Calculated properties

A B atom (bonded to 3 C, and to O of the surface) of intact adsorbed BMe3 on Si(100)-2×1 surface saturated with H–Si–Si–OH dimers, all oriented the same way within a row (0.85 nm⁻² coverage) was studied in r²SCAN ΔSCF on r²SCAN+rVV10 geometries (remark: not checked against measurements; the surface is metastable, as it has a lower form), where its core-level B 1s binding-energy shift (relative to B bonded to 3 C in gaseous BMe3) equals -2.42 eV, its initial-state part of the B 1s shift (relative to B bonded to 3 C in gaseous BMe3) equals -0.54 eV and its final-state (screening) part of the B 1s shift (relative to B bonded to 3 C in gaseous BMe3) equals -1.88 eV.
Within r²SCAN ΔSCF on r²SCAN+rVV10 geometries, a B atom (in BH3; bonded to 3 H, and to C and Si of the surface) of reacted BH3 (turned into CH6B (with CH3 from the slab, on Si)) on α-cristobalite SiO2(101) with OSiMe3 and OH coverages of 2.4 and 2.4 nm⁻² (0.61 nm⁻² coverage) (remark: not checked against measurements; one of several forms of this termination; other products may be lower) is found to have a B 1s core-level shift with respect to B bound to 3 H atoms in gaseous BH3 of -3.75 eV, a ΔBE_initial(B 1s) vs. B bonded to 3 H in BH3(g) of -1.15 eV and a screening term in ΔEB(B 1s) relative to B bound to 3 H in BH3(g) of -2.60 eV.
A B atom (in BH2; bonded to 2 H, and to 3 Al of the surface) of the adsorbed product of the step BH3 → BH2* + H* on Al(111) (clean surface) (0.91 nm⁻² coverage) was studied in PBEsol ΔSCF on r²SCAN+rVV10 geometries (remark: not checked against measurements; the product may have lower forms), where its EB(B 1s) + Φ(adsorbate-free surface) − EB(B 1s of B bonded to 3 H in gas-phase BH3) equals -6.28 eV.
A B dopant on a Be site (BBe) in alpha-beryllium oxide (charge -3, atom: B with 1 O at 1.38 Å and 4 Be at 1.77 to 2.06 Å, part of the defect) was studied in PBEsol ΔSCF on r²SCAN geometries (remark: such values missed their lab check, which had only other elements), where its ΔEB(B 1s) relative to B_Be (q = +1) equals -7.86 eV.
Within PBEsol ΔSCF on r²SCAN+rVV10 geometries, a B atom (in BCl2; bonded to 2 Cl, and to 3 Co of the surface) of the adsorbed product of the step BCl3 → BCl2* + Cl* on Co(0001) (clean surface) (1.19 nm⁻² coverage) (remark: not checked against measurements; the product may have lower forms) is found to have an EB(B 1s) + Φ(adsorbate-free surface) − EB(B 1s of B bonded to 3 Cl in gas-phase BCl3) of -4.30 eV.